Calculated properties

Within MACE-MPA-0 (machine-learned potential), CuInTe2 (copper indium telluride) (C2/m) (-0.5% biaxial strain in the (100) plane) is found to have a strain-induced change in total energy of 0.206 meV per atom and an average in-plane normal stress (+ tensile, − compressive) of -0.251 GPa.
W2MoSi6 (tungsten molybdenum silicide) (C222) (+2.25% shear strain between [100] and [001]) was studied in PET-OMAD-S (machine-learned potential), where its strain-induced change in total energy equals 2.590 meV per atom and its shearing stress equals 2.821 GPa.
Within GFN1-xTB (tight binding), alpha-titanium (+3.6% shear strain between [0001] and [1-100]) is found to have a strain-induced change in total energy of 3.336 meV per atom and a shearing stress of 1.652 GPa.
Within PET-OMat-S (machine-learned potential), ordered Sn0.125Si0.875C (Cm) (-1.5% uniaxial strain along [001]) is found to have a strain-induced change in total energy of 3.001 meV per atom and a σ_uniaxial (tensile > 0) of -5.860 GPa.
P4S5 (P21/m) (-0.75% uniaxial strain along [001]) was studied in rev-vdW-DF2, where its strain-induced change in total energy equals 0.109 meV per atom and its σ_uniaxial (tensile > 0) equals -0.171 GPa.
CsCl-type cesium auride (+2% uniaxial strain along [110]) was studied in PET-OMAD-S (machine-learned potential), where its strain-induced change in total energy equals 0.926 meV per atom and its σ_uniaxial (tensile > 0) equals 0.419 GPa.
ordered Ge0.75Si0.25O2 (R-3) (+1.6% uniaxial strain along [1-100]) was studied in MACE-MPA-0 (machine-learned potential), where its strain-induced change in total energy equals 2.626 meV per atom and its σ_uniaxial (tensile > 0) equals 6.031 GPa.
CoNiTi2O6 (cobalt nickel titanium oxide) (R3) (+2.4% uniaxial strain along [0001]) was studied in rigid-ion Morse (force field) (remark: not the ground state), where its strain-induced change in total energy equals 4.451 meV per atom and its σ_uniaxial (tensile > 0) equals 5.622 GPa.
B4P2AsSb (Pmm2) (+2% uniaxial strain along [001], other dimensions held) was studied in GFN1-xTB (tight binding), where its strain-induced change in total energy equals 4.296 meV per atom and its σ_uniaxial (tensile > 0) equals 5.128 GPa.
Within Stillinger-Weber (force field), ordered ZnS0.875Te0.125 (P3m1) (+2.4% uniaxial strain along [11-20], other dimensions held) is found to have a strain-induced change in total energy of 6.339 meV per atom and a σ_uniaxial (tensile > 0) of 3.959 GPa.
Within MACE-MPA-0 (machine-learned potential), tetragonal zircon bismuth vanadate (-1.2% biaxial strain in the (001) plane) is found to have a strain-induced change in total energy of 2.363 meV per atom and an average in-plane normal stress (+ tensile, − compressive) of -2.205 GPa.
Within PET-OMat-S (machine-learned potential), LiMnS2 (lithium manganese sulfide) (R-3m) (-2.25% biaxial strain in the (10-10) plane, other dimensions held) (remark: not the ground state) is found to have a strain-induced change in total energy of 5.907 meV per atom and an average in-plane normal stress (+ tensile, − compressive) of -2.689 GPa.
TiGeO4 (Cmmm) (+1% biaxial strain in the (010) plane) was studied in PBE, where its strain-induced change in total energy equals 3.621 meV per atom and its average in-plane normal stress (+ tensile, − compressive) equals 5.524 GPa.
Within PET-MAD-S 1.6 (machine-learned potential), TiCoSi (titanium cobalt silicide) (Pnma) (+3% uniaxial strain along [010], other dimensions held) is found to have a strain-induced change in total energy of 8.462 meV per atom and a σ_uniaxial (tensile > 0) of 7.006 GPa.
Within PBE, ordered W0.5Mo0.5O3 (Amm2) (-1.5% uniaxial strain along [010]) is found to have a strain-induced change in total energy of 1.283 meV per atom and a σ_uniaxial (tensile > 0) of -1.746 GPa.
intermetallic LaNi3 (R-3m) (-1% biaxial strain in the (0001) plane) was studied in PBEsol, where its strain-induced change in total energy equals 2.148 meV per atom and its average in-plane normal stress (+ tensile, − compressive) equals -2.420 GPa.
Within PET-OMat-S (machine-learned potential), MgZn2O3 (magnesium zinc oxide) (Cm) (+2% biaxial strain in the (001) plane, other dimensions held) is found to have a strain-induced change in total energy of 8.575 meV per atom and an average in-plane normal stress (+ tensile, − compressive) of 5.354 GPa.
Within MACE-MPA-0 (machine-learned potential), thortveitite-type yttrium disilicate (+0.8% uniaxial strain along [001]) is found to have a strain-induced change in total energy of 0.310 meV per atom and a σ_uniaxial (tensile > 0) of 0.919 GPa.
Within r²SCAN, ordered PbS0.5Se0.5 (R-3m) (+1.5% biaxial strain in the (0001) plane) is found to have a strain-induced change in total energy of 2.941 meV per atom and an average in-plane normal stress (+ tensile, − compressive) of 1.148 GPa.
Within LDA, In3Ga2PAs4 (Imm2) (+2.25% shear strain between [001] and [010]) is found to have a strain-induced change in total energy of 1.725 meV per atom and a shearing stress of 0.973 GPa.
ordered InSe0.75S0.25 (P3m1) (+0.75% biaxial strain in the (0001) plane) was studied in PET-MAD-S 1.6+D3(BJ) (machine-learned potential), where its strain-induced change in total energy equals 0.881 meV per atom and its average in-plane normal stress (+ tensile, − compressive) equals 0.644 GPa.
AlCl3 (aluminum chloride) (C2/m) (+1% uniaxial strain along [010], other dimensions held) was studied in PBEsol+D3, where its strain-induced change in total energy equals 0.541 meV per atom and its σ_uniaxial (tensile > 0) equals 0.809 GPa.
Within PBE, intermetallic Ag2CuSn (P21/m) (+2.4% biaxial strain in the (001) plane, other dimensions held) (remark: doubtful) is found to have a strain-induced change in total energy of 10.46 meV per atom.
Within GFN1-xTB (tight binding), In4BP5 (Cm) (-2% biaxial strain in the (001) plane) is found to have a strain-induced change in total energy of 6.138 meV per atom and an average in-plane normal stress (+ tensile, − compressive) of -2.136 GPa.